monoclinic TlAgRe2O8 (space group C2/m) was studied in r2SCAN+rVV10, where its quadrupole coupling size (Re) equals 386 MHz and its highest NQR line (Re) equals 114 MHz. Within r2SCAN meta-GGA, orthorhombic MnAl2 (space group Pnma) is found to have a mean Bader basin volume (Mn) of 17.4 Å³ and a mean Bader basin volume (Al) of 12.6 Å³. Within r2SCAN meta-GGA, tetragonal Sr2AgZn4Sn3 (space group P-4m2) is found to have a states at the Fermi level of 0.30 per eV per atom. Co2InSnO6 (space group R3) was studied in r2SCAN+U, where its field gradient Vzz (In) equals 5.56 ×10²¹ V/m², its field gradient's asymmetry (In) equals 0.00, its quadrupole coupling size (In) equals 104 MHz, its highest NQR line (In) equals 17.3 MHz, its field gradient Vzz (Sn) equals 4.98 ×10²¹ V/m² and its field gradient's asymmetry (Sn) equals 0.00. monoclinic CaNi3As2 (space group C2/m) was studied in r2SCAN meta-GGA, where its states at the Fermi level equals 0.63 per eV per atom. Within r2SCAN meta-GGA, rhombohedral Y8P3NS3 (space group R-3m) is found to have a states at the Fermi level per eV per atom of its element (Y 4d) of 0.78, a states at the Fermi level per eV per atom of its element (P 3p) of 0.096, a states at the Fermi level per eV per atom of its element (N 2p) of 0.040 and a states at the Fermi level per eV per atom of its element (S 3p) of 0.079. Within r2SCAN meta-GGA, tetragonal Y5Al2Te (space group I4/mcm) is found to have a volume of 27.3 Å³ per atom. Within r2SCAN meta-GGA, orthorhombic Ni2Ir (space group Cmcm) is found to have a site moments (Ir) of 0.57 μB. Within r2SCAN+rVV10, orthorhombic Cu2GeTe3 (copper germanium telluride) (space group Imm2) is found to have a wavelength (dip in reflectance) of 650 nm and a reflectance (dip in reflectance) of 30 %. tetragonal VRh4Pt3 (space group I4/mmm) was studied in r2SCAN meta-GGA, where its absorption of a small sphere in water (400 to 700 nm) equals 7.1 μm²/μm³ and its absorption of a small sphere in water (700 to 1350 nm) equals 1.7 μm²/μm³. Within r2SCAN meta-GGA, monoclinic IrBiP (space group P2_1/c) is found to have an electron density of states mass of 0.98 m_e, an effective density of conduction states at 300 K of 2.4e+19 per cm³, a distance to the next conduction band of 0.00 eV, a hole mass of 0.39 m_e, a hole density of states mass of 0.97 m_e and an effective density of valence states at 300 K of 2.4e+19 per cm³. hexagonal ScCrC2 (space group P6_3/mmc) was studied in r2SCAN meta-GGA, where its resistivity times mean free path along worst axis equals 25.9 ×10⁻¹⁶ Ω m².